{"compound": "Cu1 Mg30 O32 Sr1", "space_group": "P4/mmm, No. 123", "method": "r2SCAN+U", "principal EFG component Vzz at the Sr site [×10²¹ V/m²]": 0.53, "EFG asymmetry parameter η at the Sr site": 0.00, "modulus of the strontium nuclear quadrupole coupling e²Qq/h [MHz]": 3.88, "highest pure quadrupole resonance frequency of strontium [MHz]": 0.646, "principal EFG component Vzz at the Cu site [×10²¹ V/m²]": -24.5, "EFG asymmetry parameter η at the Cu site": 0.00}